Computed values

| crystal | space group | method | volume [Å³/atom] |
|---|---|---|---|
| Cu₇MgRh₆O₁₄ | P1̄, no. 2 | DFT-r2SCAN | 12 |
| Li₂Fe₂Os₂O₉ | P3̄c1, no. 165 | DFT-r2SCAN | 10 |
| Li₄HgS₃ | Cc, no. 9 | HSEsol | 19 |
| Sc(AsF₆)F₂ | P1̄, no. 2 | r2SCAN+rVV10 | 15 |
| luzonite-type InGa₃As₄ | - | r2SCAN+rVV10 | 24 |
| CrVTe₄ | P2₁/c, no. 14 | r2SCAN+rVV10 | 25 |
| SrMo2O6 | R-3 | DFT-r2SCAN | 15 |
| CoRh₃Bi₈ | P1, no. 1 | r2SCAN+rVV10 | 24 |